Q: What does DFT (r2SCAN) give for monoclinic Ca2GaSe4 (#14) (in the Ba2GaSe4 lattice)?
A: The calculated band gap is 1.87 eV.

Q: What does hybrid DFT (HSE06) give for La4OsRhFe2Si8 (Cm) (+1.5% biaxial strain in the (001) plane)?
A: The calculated band gap is 0.00 eV.

Q: What does DFT (r2SCAN) give for orthorhombic WNiGa (#65)?
A: The calculated band gap is 0.00 eV.

Q: What does DFT (r2SCAN) give for Na2ScCoO4 (P2/m)?
A: The calculated band gap is 1.49 eV.

Task: estimate the B3PW91 result for orthorhombic Tl2PdF3Br (#38) (sheared by +4.5% between the [001] and [100] axes).
Answer: calculated band gap 3.20 eV

Q: What does DFT (PBEsol) give for cubic Zr4Cu3Ni5Sn4 (#215) (in the Zr4Ni5Ag3Sn4 lattice)?
A: The calculated band gap is 0.00 eV.

Q: What does B1WC give for Rb2Na2Cu2SbP (Pm)?
A: The calculated band gap is 1.02 eV.

Q: What does DFT-LDA give for rhombohedral SrBi2SnO6 (#146) (biaxially strained by -0.8% in the (10-10) plane) (remark: doubtful: the cells may differ in a second way, such as a distortion that only some of them made, so their differences needn't come from the stated change)?
A: The calculated band gap is 2.92 eV.

Task: estimate the r²SCAN+D3(BJ)-ATM+SOC result for monoclinic Zr4PSe5 (#12) (biaxially strained by +1.6% in the (001) plane).
Answer: calculated band gap 0.00 eV

Task: estimate the GW (G0W0@PBEsol) result for monoclinic W2S3Se (#8) (biaxially strained by +2.4% in the (100) plane).
Answer: calculated band gap 1.11 eV

Task: estimate the hybrid DFT (HSE06) result for tetragonal Ca3In2O6 (#139).
Answer: calculated band gap 2.36 eV

Task: estimate the hybrid DFT (HSE06) result for orthorhombic Hf3Ga5 (#47).
Answer: calculated band gap 0.00 eV

Q: What does MS2 give for orthorhombic GaAsO4 (gallium arsenate) (#20)?
A: The calculated band gap is 3.70 eV.

Task: estimate the DFT (PBEsol) result for rhombohedral Mg4HgS5 (#166).
Answer: calculated band gap 0.85 eV

Q: What does HSE12s give for rhombohedral ScCo2Ga4 (#166)?
A: The calculated band gap is 0.00 eV.

Q: What does RS-DDH give for orthorhombic Mg2MoO5 (#63)?
A: The calculated band gap is 3.52 eV.